| formula | space group | method | remark | GH [GPa] | isotropic Young's modulus in the Voigt–Reuss–Hill (VRH) scheme [GPa] | frequency of the highest optical mode at Γ in the computed cell [cm⁻¹] | polycrystalline Poisson's ratio ν (Hill average) | polycrystalline P-wave velocity [km/s] | polycrystalline transverse sound velocity [km/s] |
|---|---|---|---|---|---|---|---|---|---|
| WTeO6 | P2_1, #4 | MACE-MPA-0 (machine-learned potential) | doubtful | 95.91 | 228.3 | 946.2 | 0.190 | 6.364 | 3.936 |